First-principles data

1. amorphous In-Zn oxide (In:Zn = 2:1), O atom (bonded to 4 In; 3.12 Å from the defect) at interstitial H (charge -1; as a hydroxyl; nearest metals In at 2.5 Å, Zn at 2.6 Å, In at 2.7 Å, In at 2.9 Å and In at 2.9 Å): HSE06 on r2SCAN geometries (remark: such values missed their lab check; a learned potential made the glass; it may ionize in a larger cell; metals trap two of the electrons, and in HSE06 such forms are almost never as stable as charge +1; includes a lasting rearrangement of the glass) NQCC C_Q for ¹⁷O 2.54 MHz
2. vacancy-containing Hf₀.₅Zr₀.₅O₂, antipolar o-phase (Pbca), 1.56% of O lattice sites unoccupied without compensation, epitaxially strained to the (001) plane of the polar phase at -2% biaxial strain, in its own lowest-energy orientation, single Hf₁₆Zr₁₆O₆₃ SQS: r2SCAN+rVV10 effective coordination number of hafnium 6.8, mean interatomic distance from Hf to its bonded neighbors 2.137 angstrom, effective coordination number of zirconium 6.6, mean interatomic distance from Zr to its bonded neighbors 2.146 angstrom, effective coordination number of oxygen 3.4, mean interatomic distance from O to its bonded neighbors 2.139 angstrom
3. chd (1,3-cyclohexadiene) adsorbed on Rh(211), 1.78 nm² cell, chd: 1,3-cyclohexadiene: rev-vdW-DF2 (remark: lies above a mixture of thinner and denser layers in rev-vdW-DF2) Φ at 2.8 adsorbates per nm² 3.67 eV, Δq_Bader per adsorbate (mean, negative for electron gain) at 2.8 nm⁻² -0.20 e
4. amorphous InGaZnO_x (In/Ga/Zn molar ratio 1/3/6), O atom (bonded to 2 In and 1 Zn at 1.96 to 2.24 Å), sample 1, generated by quenching, no defect introduced: HSE06 on r2SCAN geometries (remark: such values missed their lab check; a learned potential made the glass) NQCC C_Q for ¹⁷O -4.84 MHz
5. metathesis reaction Ta(CH₃)₃Cl₂ + AlH₃ → TaH(CH₃)₂Cl₂ + AlH₂(CH₃) in the gas phase: r2SCAN-D4//ωB97X-D3(BJ) (remark: not checked against measurements; one step's saddle wasn't found in DFT) enthalpy of the singlet transition state for step 2 of 2 relative to the separated reactants at 298 K -51.6 kJ/mol
6. molybdenum disilicide (space group No. 139), C11b crystal, compressed along [001], cell otherwise free to relax: r2SCAN meta-GGA strain energy at 0.8% compressive strain 1.4 meV/atom, strain energy at 2% compressive strain 9.0 meV/atom, strain energy at 4% compressive strain 38.1 meV/atom, strain energy at 6% compressive strain 91.1 meV/atom, strain energy at 8% compressive strain 171.9 meV/atom, strain energy at 10% compressive strain 284.3 meV/atom
7. Si(111) slab with H atoms on the remaining surface sites, band of the Si-Si stretch of SiH3 bonded to Si (mixed with the motion of the slab's own bonds; one mode per cell) at the reacting site after the step SiH4(g) → SiH3* + H* (at two neighbouring top atoms (bare Si and bare Si)), simulation cell of 1.2 nm²: r2SCAN+rVV10 (remark: not checked against measurements; this method's intensities are noisy on Si and Ge, and weak ones by twofold or more; the product may have lower forms) out-of-plane IR intensity per cell 0.1 km/mol
8. gas-phase dissociation W(O)Me → WO + CH3: CCSD(T)//ωB97X-D3(BJ) (remark: not checked against measurements; a ground state's spin is unsure) bond cleavage energy at 0 K 2.53 eV
9. the gas-phase dissociative electron attachment e⁻ + GaMe2(NEt2) → GaMe(NEt2) + CH3⁻: PBE0-D3(BJ)//ωB97X-D3(BJ) (remark: not checked against measurements) thermochemical onset at 0 K 3.25 eV
10. gas-phase dissociation WOCl4(PMe3) → WOCl4 + PMe3: PBE0-D3(BJ)//ωB97X-D3(BJ) (remark: not checked against measurements) bond cleavage energy at 0 K 1.14 eV
11. adsorbed Rh(CH₂CHCH) on Al/Rh-terminated RhAl(110): r2SCAN+rVV10//rev-vdW-DF2 (remark: the same calculation in rev-vdW-DF2 missed its lab check) E_f [reference phases: Rh(s), CH₄(g), H₂(g)] 3.86 eV
12. hydroxylated (1̄11) surface of monoclinic HfO₂ with 2.3 terminal and 2.3 bridging OH groups per nm², surface Hf atom (bonded to 6 O, and to Co of the adsorbate; 1.6 Å below the adsorbate-free surface's top heavy atom) beside intact adsorbed CoCp(CO)2, coverage = 0.76/nm2: r2SCAN on r2SCAN+rVV10 geometries (remark: a bond of the surface opens; less sure, as electrons probably drifted into a level that the hole pulls down) Bader charge of Hf with the core hole (hole charge included) 2.60 e
13. Ir(CH₂CHCH₂) on Ir(211): optB88-vdW//rev-vdW-DF2 (remark: the same calculation in rev-vdW-DF2 missed its lab check) E_f [reference phases: Ir(s), CH₄(g), H₂(g)] 1.53 eV
14. Al vacancy on Al/Pt-terminated fluorite PtAl2(110), bulk-truncated surface: PBEsol + transition-state theory with r2SCAN vibrations (remark: the same calculation in r2SCAN missed its lab check on pure metals' adatoms; this ideal face wouldn't be stable in equilibrium) base-10 logarithm of the defect diffusion coefficient (cm²/s) parallel to [1̄10] at 300 °C -9.7, log10 of the surface-layer thickness–diffusivity product for mass transport (δD, cm^3 s^-1), 100 °C, along [1̄10], at exact stoichiometry -36.7, log10 of the surface-layer thickness–diffusivity product for mass transport (δD, cm^3 s^-1), 300 °C, along [1̄10], at exact stoichiometry -27.3, log10 of the surface-layer thickness–diffusivity product for mass transport (δD, cm^3 s^-1), 400 °C, along [1̄10], at exact stoichiometry -24.7
15. IGZO (space group No. 10), rhenium atom occupying a gallium lattice site, Ga and Zn ordered in rows, charge +3, spin 1/2, about Cs symmetry, nucleus: Zn with 4 O at 1.91 to 2.10 Å, 3.34 Å from the atom with the most spin, mean of 2 alike: HSE06 hybrid DFT (remark: the isotropic part lacks core polarization) smallest-magnitude principal value of the ⁶⁷Zn hyperfine tensor 1.73 MHz, ⁶⁷Zn principal hyperfine coupling constant (intermediate in magnitude) 1.81 MHz, largest-magnitude principal value of the ⁶⁷Zn hyperfine tensor 2.20 MHz
16. H at an interstitial site in amorphous In-Ga oxide (In:Ga = 2:1 at. ratio), S6 (180-atom structural model): HISS + transition-state theory with r2SCAN prefactors (remark: a learned potential made the glass; the activation energy is too high, to judge by measurements) effective activation energy of defect diffusion, charge state +1, 100 to 400 °C 1.52 eV, log10 D0 (cm²/s), q = +1, 100–400 °C -1.1
17. orthorhombic Pca21 HfO₂ in which La atoms clustered next to one another take 12.5% of the metal sites and 3.12% of the O atoms are removed to balance the charge, zero stress, Hf₂₈La₄O₆₂ supercell, single domain, axis 1 ∥ long axis, axis 3 ∥ P (fluorite reference): HSE06 hybrid DFT (remark: not checked against measurements; the polar phase is strongly distorted; uncertain, as one strain is very soft; functionals disagree widely) piezoelectric charge coefficient (d33) -0.4 pm/V
18. aluminum nitride (space group No. 186), primary knock-on nitrogen atom, wurtzite, PKA bonded to 4 Al, 192-atom supercell at 0 K, recoil direction [0.45 -1 0.55 0.56], 32° from the direction to a bonded neighbor, impact parameter 1.0 Å with the Al atom 1.6 Å ahead, single trajectory at a PKA energy of 22.6 eV: r2SCAN molecular dynamics recoil atom displacement after 2.55 fs 0.44 angstrom, recoil atom displacement after 3.84 fs 0.65 angstrom, recoil atom displacement after 5.17 fs 0.83 angstrom, recoil atom displacement after 8.28 fs 1.17 angstrom, recoil atom displacement after 12.12 fs 1.50 angstrom, recoil atom displacement after 17.6 fs 1.92 angstrom
19. amorphous InGaZnO_x (In/Ga/Zn molar ratio 3/1/1), O atom (neighbours Ga at 1.83 Å (which has 4 O), Ga at 2.06 Å (5 O), In at 2.07 Å (5 O)), quenched sample no. 3, free of defects, convolved with a 1 eV broadening function, energies calibrated on the observed peak of ZnO: LAK with a full core hole on r2SCAN geometries (remark: not checked against measurements; a learned potential made the glass) cross section at the 1st of 3 maxima in the O K-edge NEXAFS spectrum 0.78 Mb, O K-edge XAS peak cross-section (peak 2 of 3) 0.86 Mb, maximum cross-section of the 3rd of 3 peaks in the O K-edge absorption spectrum 0.36 Mb
20. gaseous Nb(O)H2, name: dihydridooxoniobium: ωB97M-V without VV10//ωB97X-D3(BJ) (remark: not checked against measurements) isotropic static electronic polarizability 7.95 Å³
21. amorphous indium-gallium oxide (3:1 In:Ga), H atom (neighbours Ga at 1.66 Å (which has 3 O), In at 1.96 Å (5 O); nearest O at 2.71 and 2.72 Å) at an O vacancy holding one H (charge 0; as H on metal; the missing O was bonded to 2 In and 2 Ga; nearest metals Ga at 2.0 Å, In at 2.3 Å, Ga at 2.4 Å, In at 2.4 Å and Ga at 3.4 Å): HSE06 on r2SCAN geometries (remark: not checked against measurements; a learned potential made the glass; it may ionize in a larger cell; this form is never the stable one in HSE06) ¹H isotropic hyperfine coupling constant 1.8 MHz, smallest-magnitude principal value of the ¹H hyperfine tensor 1.0 MHz, second-strongest principal hyperfine coupling to the hydrogen-1 nucleus 1.2 MHz, principal hyperfine parameter Aii of ¹H (largest in magnitude) 3.1 MHz
22. 4H-silicon carbide (space group No. 186), tungsten atom occupying a silicon lattice site, Si(k) site, total magnetization 1 μ_B (q = +1) and 2 μ_B (q = 0): r2SCAN meta-GGA mass-weighted structural difference ΔQ = (Σ mi ΔR_i²)^½ between charge states +1 and 0 0.70 amu^½ Å, largest shift in atomic position between the relaxed +1 and 0 charge states 0.05 angstrom
23. single molybdenum adatom at an A-type step, with its square microfacet, on Co(0001): r2SCAN+rVV10 (remark: this method missed its lab check on barriers; functionals disagree on its spin) activation energy for adatom hopping on the upper terrace 0.252 eV, diffusion barrier for hopping along the lower step edge 0.342 eV, interlayer hopping barrier Ea, upper step edge → lower terrace 0.567 eV, ES barrier for descent by hopping, E_saddle(step) − E_saddle(terrace) 0.632 eV, energy barrier for an adatom at the upper step edge to descend by exchange with a step-edge atom 0.131 eV, Ehrlich-Schwoebel (ES) barrier, exchange mechanism, as descent saddle minus terrace saddle 0.196 eV
24. MeSO3H adsorbed on amorphous SiO2 with 2.1 OSiMe3 and 2.1 OH per nm², molecular adsorption, coverage 0.69 nm⁻²: HSE06-D3//r2SCAN+rVV10 (remark: not checked against measurements; distant slab atoms move, so it may depend on the cell's size; one small patch, and a learned potential made the glass; the surface is metastable, as it has a lower form) adsorption energy E_ads (negative = exothermic) -1.00 eV